When the point defect Na_Pb in galena (PbS) is calculated with DFT-HSE06, the distance from the Na atom to its nearest neighbour, S (charge -1) is 2.98 Å and the displacement of the Na atom from the lattice site (charge -1) is 0.00 Å.